β-Si3N4(0001) (NH2: 6.0 nm⁻², NH: 6.0 nm⁻²), band of the Mo-N stretch of N bonded to Mo and Si (mixed with the Si-N stretch of N bonded to Mo and Si; twist of NH2 bonded to two Si; one mode per cell) at the reacting site before the step N-MoF5* + N2H4 → N-MoF4(NHNH2)* + HF (earlier: MoF6 binds at N-H and loses F as HF; one surface proton had also moved), 1.5 nm² surface cell
functional: GGA-PBEsol
remark: not checked against measurements
infrared intensity (per cell, field normal to the surface): 220 km/mol

otherwise H-passivated (110) surface of Si, band of the symmetric Sn-H stretch of SnH3 bonded to Si (one mode per cell) at the reacting site after the step SnH4(g) → SnH3* + H* (at two bonded surface atoms (bare Si and bare Si)), 1.3 nm² surface cell
functional: GGA-PBEsol
remark: not checked against measurements; the product may have lower forms; rough, from few k-points
infrared intensity (per cell, summed over both in-plane directions): 1.5 km/mol

(-111) facet of monoclinic HfO2 hydroxylated to 2.3 terminal and 2.3 bridging OH sites per nm², band of the antisymmetric deformation of CH3 bonded to C (2 modes per cell) at the reacting site after the step O-H* + Ru(EtCp)(dmpd) → O-Ru(EtCp)* + Hdmpd (dmpd = 2,4-dimethylpentadienyl), 1.3 nm² surface cell
functional: r2SCAN+rVV10
remark: not checked against measurements; the product may have lower forms
infrared intensity (per cell, field normal to the surface): 4.2 km/mol

O/Ru(0001) at θ = 1/4 ML, hcp hollow sites, (2×2), band of the C-H stretch of CH2 bonded to C and two Ru (the lower in wavenumber of 2 such; one mode per cell) at the reacting site after the step ZnEt2 → ZnEt* + Et*, 1.0 nm² surface cell
functional: rev-vdW-DF2
remark: not checked against measurements; the product may have lower forms
infrared intensity (per cell, field normal to the surface): 2.2 km/mol

α-cristobalite SiO2(101) slab bearing 4.9 single silanols (≡Si-OH) per square nanometer of surface, band of the antisymmetric Ru-C stretch of CH bonded to two C and Ru (mixed with the skeletal bend at CH bonded to two C and Ru; one mode per cell) at the reacting site before the step O-Ru(C5H5)* + HCOOH → O-Ru(O2CH)* + CpH (earlier: RuCp2 binds at O-H and loses Cp as CpH), 1.6 nm² surface cell
functional: rev-vdW-DF2
remark: not checked against measurements
infrared intensity (per cell, field normal to the surface): 1.8 km/mol

4H-SiC(0001):OH (1 OH per top Si), band of the bend of OH bonded to Si (3 modes per cell) at the reacting site before the step O-H* + SiMe3(NMe2) → O-SiMe3* + HNMe2, 1.0 nm² surface cell
functional: GGA-PBEsol
remark: not checked against measurements; an idealized termination; rough, from few k-points
infrared intensity (per cell, summed over both in-plane directions): 540 km/mol

hydroxylated α-Al2O3(0001), with 15.3 bridging OH per nm², band of the bend of CH bonded to two C and Ru (the 4th highest in wavenumber of 5 such; 2 modes per cell) at the reacting site after the step O-H* + Ru(EtCp)2 → O-Ru(EtCp)* + EtCpH, 1.4 nm² cell
functional: GGA-PBEsol
remark: not checked against measurements; the product may have lower forms; rough, from few k-points
infrared intensity (per cell, summed over both in-plane directions): 14 km/mol

uncovered (111) face of iridium, band of the antisymmetric N-C stretch of CH3 bonded to N (mixed with the rock of CH3 bonded to N; the lower in wavenumber of 2 such; one mode per cell) at the reacting site after the step SiMe3* → SiMe2* + Me* (earlier: SiMe3(NMe2) dissociates at its bond to NMe2), 1.0 nm² surface cell
functional: GGA-PBEsol
remark: not checked against measurements; the product may have lower forms
infrared intensity (per cell, field normal to the surface): 0.0 km/mol

amorphous InGaZnO4 with a surface OH density of 6.9 nm⁻², band of the Ga-O stretch of OH bonded to Ga and Mo (one mode per cell) at the reacting site before the step O-H* + O-MoO2Cl* → (O)2MoO2* + HCl (earlier: MoO2Cl2 binds at O-H and loses Cl as HCl), 1.2 nm² surface cell
functional: GGA-PBEsol
remark: not checked against measurements; one small patch, and a learned potential made the glass
infrared intensity (per cell, field normal to the surface): 17 km/mol

bare Mo(110), band of the in-plane vibration of H bonded to three Mo (mixed with the up-and-down vibration of H bonded to three Mo; 2 modes per cell) at the reacting site after the step Me* → CH2* + H* (earlier: Me is adsorbed alone), 1.1 nm² cell
functional: r2SCAN+rVV10
remark: not checked against measurements; the product may have lower forms
infrared intensity (per cell, field normal to the surface): 0.4 km/mol

uncovered (111) face of rhodium, band of the bend of CH bonded to two C and Rh (mixed with the C-C stretch of CH bonded to two C and Rh; the highest in wavenumber of 6 such; 2 modes per cell) at the reacting site before the step C5H5* + H* → CpH (earlier: CpH dissociates at a bond to H), 1.0 nm² surface cell
functional: rev-vdW-DF2
remark: not checked against measurements
infrared intensity (per cell, field normal to the surface): 0.0 km/mol

bare La2O3(0001) in its hexagonal phase, band of the umbrella of CH3 bonded to Si (3 modes per cell) at the reacting site after the step SiMe3(NMe2) → SiMe3* + NMe2*, 1.2 nm² surface cell
functional: r2SCAN+rVV10
remark: not checked against measurements; the product may have lower forms
infrared intensity (per cell, field normal to the surface): 13 km/mol

ZrO2(001) (monoclinic, hydroxylated, 7.5 bridging OH/nm²), band of the bend of OH bonded to two Zr (the highest in wavenumber of 4 such; 4 modes per cell), 1.1 nm² surface cell
functional: GGA-PBEsol
remark: not checked against measurements
infrared intensity (per cell, field normal to the surface): 6.1 km/mol

adsorbate-free Ge(001)-(2x1), band of the bend of GeH bonded to three Ge (one mode per cell) at the reacting site after the step SiH2Cl2(g) → SiHCl2* + H* (at the two atoms of one dimer (bare Ge and bare Ge)), 2.6 nm² surface cell
functional: rev-vdW-DF2
remark: not checked against measurements; the product may have lower forms
infrared intensity (per cell, field normal to the surface): 0.2 km/mol